Computed values

Within GGA-PBEsol, a neutral missing Nb atom (v_Nb) (next to 12 Fe and 4 Nb) in trigonal Nb3Fe7CoAl [P3m1] (36-site supercell, all Δμ = 0 relative to the elemental phases) (remark: not the ground state) is found to have a defect formation energy of 3.19 eV. orthorhombic Ca3Zn [Cmcm] was studied in WC, where its density of states within about 0.4 eV of the Fermi level equals 1.030 states/eV per atom. a tetragonal TaVO5(100) slab [P4/n] (10.2 Å thin film) was studied in MS1 (remark: doubtful: the cell's symmetry or starting geometry may have kept it from a lower structure), where its electron affinity equals 5.64 eV. hexagonal Mg3Y2Cu [P6_3/mmc] was studied in HSE, where its calculated band gap equals 0.00 eV. Within GGA-PBEsol, monoclinic K2SrZn2S4 [C2/m] is found to have an energy of formation of -1.26 eV/atom. Within rev-vdW-DF2, a (001) film of Sc3Ir2Ga4 (about 14 Å thick (on the ordered crystal's own axes)) is found to have a work function of 4.33 eV. tetragonal Rh4CuAl5 [P4/mmm] was studied in GGA-PBEsol, where its volume equals 13.1 Å³/atom. A neutral missing W atom (Va_W) (site 3 of 3) in trigonal V2W3CN4 [P3m1] (40 atoms per supercell) was studied in r²SCAN, where its mean outward shift of the defect site's first shell of neighbours equals 0.041 Å and its largest shift of a host atom equals 0.104 Å.